First-principles data

gaseous SiCl2(CO), name: carbonyldichlorosilicon by binary-encounter-Bethe (BEB) theory on Hartree-Fock orbitals with an ωB97M-V threshold (remark: not checked against measurements) => electron-impact total ionization cross section (TICS) at 10 eV 0.0737 Å², electron-impact total ionization cross section (TICS) at 12 eV 0.480 Å², electron-impact total ionization cross section (TICS) at 15 eV 1.69 Å², electron-impact total ionization cross section (TICS) at 20 eV 4.35 Å², electron-impact total ionization cross section (TICS) at 30 eV 8.20 Å², electron-impact total ionization cross section (TICS) at 50 eV 11.3 Å²
HBr on rutile-phase SnO2(110) bearing 4.7 singly coordinated OH and 4.7 bridging OH per nm², non-dissociative adsorption, θ = 0.78 nm⁻² by r²SCAN+rVV10 (remark: at best metastable, as a reacted form is lower in r2SCAN+rVV10) => d_min(H···O) for Br-H···O hydrogen bonds donated by the adsorbate 1.88 Å, maximum change in Br–H bond length upon adsorption 0.025 Å
gas-phase reaction InCl2(NMe2) → InCl2 + NMe2 by a collision-limit estimate on r²SCAN-D4//PBE0-D3(BJ) (remark: not checked against measurements) => log₁₀ of the upper-bound high-pressure-limit rate coefficient in s⁻¹ at 200 °C -2.8, log₁₀ of the upper-bound high-pressure-limit rate coefficient in s⁻¹ at 300 °C 1.1, log₁₀ of the upper-bound high-pressure-limit rate coefficient in s⁻¹ at 400 °C 3.8
reactant complex of the gas-phase abstraction Ir(EtCp)(cod) + CH3 → Ir(cyclo[CH2CH2CHCHCH2CHCHCH])(EtCp) + CH4, doublet; cod: 1,5-cyclooctadiene by PW6B95-D3(BJ)//ωB97X-D3(BJ) (remark: not checked against measurements) => H_rel (298 K, separated reactants as zero) -7.3 kJ/mol
rutile TiO2 with 2 Gd for Ti and 1 O vacancy in 8 formula units, lowest arrangement found, stress-free, space group Imm2, the ideal rutile cell's axes a ≤ b by DFT (PBEsol) (remark: not checked against measurements; its symmetry isn't settled) => cell parameter a 4.781 Å, lattice parameter b 4.781 Å, c-axis length 3.143 Å, V_cell/Z 35.65 Å3, maximum angular distortion of the unit cell from 90° 6.9 deg
Cl2 on Si0.5Ge0.5(100)-(2×1):Cl, one Cl on every dimer atom, non-dissociative adsorption, θ = 0.82 nm⁻² by r²SCAN+rVV10 (remark: one random arrangement of the alloy; at best metastable, as a reacted form is lower in r2SCAN+rVV10) => q_ads (Bader, net) -0.03 e, VL shift upon adsorption 0.10 eV
N_O in amorphous In-Ga-Zn-O (In:Ga:Zn = 5:1:6), site average by HISS (remark: a learned potential made the glass; not checked against measurements, and a related check on crystals missed) => V_O filling energy per ½N2 (charge 0 vacant, -1 occupied, ε_F at the CBM, negative if energy is released) 0.67 eV, V_O filling energy per ½N2 (charge +2 vacant, -1 occupied, ε_F at the CBM, negative if energy is released) 0.19 eV
am-InGaZnO4, O atom (bonded to 4 In; 3.21 Å from the defect) at an O vacancy holding one H (charge +1; as H on metal; the missing O was bonded to 1 In and 2 Zn; nearest metals Zn at 2.0 Å, In at 2.1 Å, Zn at 2.3 Å, Ga at 2.8 Å and Ga at 3.0 Å) by DFT (r2SCAN) (remark: such values missed their lab check; a learned potential made the glass) => ¹⁷O quadrupole coupling C_Q (eQV_zz/h) 3.94 MHz, asymmetry η_Q of the quadrupole coupling tensor 0.40
the reaction CNH* → NH* + C* on Ru(10-15) by optB88-vdW//rev-vdW-DF2 (remark: not checked against measurements) => reaction energy relative to isolated adsorbed species, without coadsorbate interactions 0.10 eV
HZO (HfZrO4) in Pc, substitutional Ge on the Hf site (Ge_Hf), ordered alloy, ground-state structure in each charge state by DFT (r2SCAN) (remark: not checked against measurements) => transition level (0/2-) above E_v 3.12 eV, pressure coefficient of ε(0/-2) − E_V 33 meV/GPa, d[E_C − ε(0/-2)]/dP -20 meV/GPa
SiClCH3(ads) → SiCH3(ads) + Cl(ads) on NiSi(111) with mixed Ni/Si termination by harmonic transition-state theory on RPBE//rev-vdW-DF2 => 200 °C forward rate constant, log10(k/s⁻¹) 7.9, 300 °C forward rate constant, log10(k/s⁻¹) 8.8, 400 °C forward rate constant, log10(k/s⁻¹) 9.3, log10(k_rev/s⁻¹) at 300 °C, per site at unit coverages 1.7
a-In–Ga–Zn–O with cation ratio In:Ga:Zn = 1:3:2, In atom (bonded to 4 O and 1 H; to 5 O without the defect; 2.22 Å from the defect) at an O vacancy holding one H (charge +1; as H on metal; the missing O was bonded to 2 In and 1 Ga; nearest metals Ga at 1.8 Å, In at 2.1 Å, In at 2.2 Å, Ga at 3.1 Å and Ga at 3.2 Å) by LAK on r²SCAN geometries (remark: such values missed their lab check, which had only other elements; a learned potential made the glass) => nuclear quadrupole interaction constant C_Q(¹¹⁵In) 361 MHz
molybdenum disilicide (MoSi2) in I4/mmm, freestanding nanowire (growth direction [001], diameter 1.28 nm), 75-atom Mo25Si50 repeat unit, axial transport at 300 K by DFT (r2SCAN) (remark: not checked against measurements; magnetic here, unlike the bulk, perhaps spuriously; functionals differ widely on its moments; its moments gain little, and may vanish with more k-points; the k-mesh may miscount a channel) => ballistic conductance 4.96 G₀, ballistic conductance per unit area 0.300 ×10¹⁵ S/m², ratio of ballistic conductance per cross-sectional area to that of the bulk 2.50, conductivity ratio σ/σ_bulk assuming equal, constant relaxation times 1.85, relative contribution of the majority spin channel to the total ballistic conductance 48 %
bare Mo(110), full inhibitor layer of thiophene (bound by thiophene → C4H4S*), 1.54 nm² cell, 2.6 molecules per nm² by r²SCAN+rVV10 (remark: a denser layer of further products may form) => Φ 3.76 eV
metallic rhodium (Rh) in Fm-3m, freestanding 0.66-nm-thick (111)-oriented thin film, slab of 3 atomic layers, ordered F adlayer (8 atoms/nm²) on the top surface by DFT (r2SCAN) (remark: not checked against measurements) => fluorine adsorption energy ΔE_ads per adatom (referenced to ½ F2, negative if favorable, without zero-point correction) -2.70 eV
SiH2(NEt2)2 adsorbed on Si(111), with one CH3 on each top Si atom, non-dissociative adsorption, θ = 0.65 nm⁻² by rev-vdW-DF2//r²SCAN+rVV10 (remark: not checked against measurements) => E_slab+ads − E_slab − E_ads,free -0.50 eV